First-principles data

PBEsol+DMFT at 600 K with J = 1 eV and a fixed double counting, paramagnetic run on L21 Fe2TiAl, j: 1.0, double counting: fixed, bands: pbesol, kelvin: 600 finished: DMFT spectral gap in the paramagnetic state = 0.0 eV, mass renormalisation factor within DMFT = 1.64, Sommerfeld parameter γ per f.u. in dynamical mean-field theory (DMFT) = 22.5 mJ/(mol K²), DMFT long-time local moment along one axis in the paramagnetic state, maximum over sites = 0.56 Bohr magnetons, largest single-axis instantaneous local moment from dynamical mean-field theory = 1.84 Bohr magnetons
r2SCAN+DMFT at 600 K with a fixed double counting, paramagnetic run on Ni7As (space group Fm-3m, No. 225), double counting: fixed, bands: r2scan, kelvin: 600 finished: DMFT spectral gap in the paramagnetic state = 0.0 eV
PBEsol+DMFT at 600 K with a fixed double counting, paramagnetic run on TiGeSi (space group Cmcm, No. 63) finished: DMFT spectral gap in the paramagnetic state = 0.0 eV, mass renormalisation factor within DMFT = 1.10, Sommerfeld parameter γ per f.u. in dynamical mean-field theory (DMFT) = 2.0 mJ/(mol K²), DMFT local moment μ_loc (instantaneous) = 1.635 Bohr magnetons, DMFT persistent local moment = 0.10 Bohr magnetons
r2SCAN+DMFT at 600 K with a fixed double counting, paramagnetic run on Ti6O (space group P-31c, No. 163) finished: DMFT spectral gap in the paramagnetic state = 0.0 eV, mass renormalisation factor within DMFT = 1.18, Sommerfeld parameter γ per f.u. in dynamical mean-field theory (DMFT) = 10.0 mJ/(mol K²), DMFT local moment μ_loc (instantaneous) = 1.611 Bohr magnetons, DMFT persistent local moment = 0.08 Bohr magnetons
PBEsol+DMFT at 600 K with a fixed double counting, paramagnetic run on MnFe2Co3 (space group P4/mmm, No. 123) finished: DMFT spectral gap in the paramagnetic state = 0.0 eV, largest single-axis instantaneous local moment from dynamical mean-field theory = 3.58 Bohr magnetons, DMFT persistent local moment = 3.38 Bohr magnetons
PBEsol+DMFT at 600 K with a fixed double counting, paramagnetic run on Ta3AlC2 MAX phase finished: DMFT spectral gap in the paramagnetic state = 0.0 eV, mass renormalisation factor within DMFT = 1.06, Sommerfeld parameter γ per f.u. in dynamical mean-field theory (DMFT) = 1.1 mJ/(mol K²), DMFT local moment μ_loc (instantaneous) = 1.667 Bohr magnetons, DMFT persistent local moment = 0.07 Bohr magnetons
r2SCAN+DMFT at 600 K with a fixed double counting, paramagnetic run on FeIr5 (space group Cmmm, No. 65) finished: DMFT spectral gap in the paramagnetic state = 0.0 eV, mass renormalisation factor within DMFT = 1.34, Sommerfeld parameter γ per f.u. in dynamical mean-field theory (DMFT) = 18.6 mJ/(mol K²), DMFT local moment μ_loc (instantaneous) = 2.019 Bohr magnetons, DMFT persistent local moment = 0.81 Bohr magnetons
r2SCAN+DMFT at 600 K with a fixed double counting, paramagnetic run on DyFe4Al8 (space group I4/mmm), double counting: fixed, kelvin: 600 (remark: 4f levels left out) finished: DMFT spectral gap in the paramagnetic state = 0.0 eV
r2SCAN+DMFT at 600 K with a fixed double counting, paramagnetic run on LaCoSb3 (space group Pbcm) finished: DMFT spectral gap in the paramagnetic state = 0.0 eV, mass renormalisation factor within DMFT = 1.26, Sommerfeld parameter γ per f.u. in dynamical mean-field theory (DMFT) = 6.5 mJ/(mol K²), largest single-axis instantaneous local moment from dynamical mean-field theory = 1.36 Bohr magnetons, DMFT long-time local moment along one axis in the paramagnetic state, maximum over sites = 0.18 Bohr magnetons
r2SCAN+DMFT at 600 K with a fixed double counting, paramagnetic run on Fe17Ni12 (space group I-43m) finished: DMFT spectral gap in the paramagnetic state = 0.0 eV, largest single-axis instantaneous local moment from dynamical mean-field theory = 2.73 Bohr magnetons, DMFT long-time local moment along one axis in the paramagnetic state, maximum over sites = 2.46 Bohr magnetons
PBEsol+DMFT at 600 K with a fixed double counting, paramagnetic run on Fe5Ni7 (space group P4/mmm, No. 123), double counting: fixed, bands: pbesol, kelvin: 600 finished: DMFT spectral gap in the paramagnetic state = 0.0 eV, DMFT long-time local moment along one axis in the paramagnetic state, maximum over sites = 2.47 Bohr magnetons, largest single-axis instantaneous local moment from dynamical mean-field theory = 2.71 Bohr magnetons
r2SCAN+DMFT at 600 K with a fixed double counting, paramagnetic run on HfNi2Al5 (space group I4/mmm) finished: DMFT spectral gap in the paramagnetic state = 0.0 eV, mass renormalisation factor within DMFT = 1.07, Sommerfeld parameter γ per f.u. in dynamical mean-field theory (DMFT) = 5.2 mJ/(mol K²), largest single-axis instantaneous local moment from dynamical mean-field theory = 0.89 Bohr magnetons, DMFT long-time local moment along one axis in the paramagnetic state, maximum over sites = 0.04 Bohr magnetons